Computed values

| Crystal | Space group | Theory | Remark | Result |
|---|---|---|---|---|
| monoclinic Mg3VO4 | P2/c | Boltzmann equation in r2SCAN+U | without scattering by spins | ratio of the best direction's lattice thermal conductivity to the worst's at 300 K by the Boltzmann equation in r2SCAN+U 1.32; lattice thermal conductivity in its worst direction at 300 K by the Boltzmann equation in r2SCAN+U 20.84 W/(m K); mean lattice thermal conductivity in r2SCAN+U at 300 K 24.2 W/(m K) |
| V2WO6 | P42/mnm | Boltzmann equation in r2SCAN+U | without scattering by spins | ratio of the best direction's lattice thermal conductivity to the worst's at 300 K by the Boltzmann equation in r2SCAN+U 1.41; lattice thermal conductivity in its worst direction at 300 K by the Boltzmann equation in r2SCAN+U 8.16 W/(m K); mean lattice thermal conductivity in r2SCAN+U at 300 K 10.4 W/(m K) |
| orthorhombic Ni3O4 | Cmmm | Boltzmann equation in r2SCAN+U | without scattering by spins | ratio of the best direction's lattice thermal conductivity to the worst's at 300 K by the Boltzmann equation in r2SCAN+U 2.04; lattice thermal conductivity in its worst direction at 300 K by the Boltzmann equation in r2SCAN+U 17.40 W/(m K); mean lattice thermal conductivity at 300 K by the Boltzmann equation in r2SCAN+U 23.74 W/(m K) |